Calculated properties

crystal; space group; functional; result
Sr2Rh7P6; P-421m; r2SCAN; formation energy -1.00 eV/atom
Ni5Rh2Cu; I4/mmm; r2SCAN; "reflectivity (450 nm) 70 %; reflectivity (550 nm) 69 %; reflectivity (633 nm) 73 %; reflectivity (650 nm) 73 %"